Calculated properties

| crystal | space group | functional | remark | ΔE_mix vs. Pm-3m Ca3NBi and Pm-3m Sr3NBi [meV atom⁻¹] |
|---|---|---|---|---|
| Sr2CaNBi | P4/mmm, tetragonal | LDA (VWN) | doubtful: it includes the strain energy of another functional's geometry | 14.99 |